First-principles data

TaCrMo4N6 (space group P3m1) by PBE (remark: doubtful) -> net magnetic moment μ 0.11 Bohr magnetons per atom
Mo4SSe4Te3 (space group P3m1), +3% biaxial strain in the (0001) plane, other dimensions held by PET-OMat-S+D3(BJ) (machine-learned potential) -> softest optical mode frequency at q = 0 (negative if unstable) 14.69 cm-1
Ge5Si3 (space group P3m1, #156), at 6 GPa by PBEsol -> cell volume per atom 20.5 Å³ per atom
Sc12MnCoTe4 (space group P-62m, #189), +0.75% biaxial strain in the (0001) plane by MACE-MPA-0 (machine-learned potential) -> cell volume per atom 22.2 Å³ per atom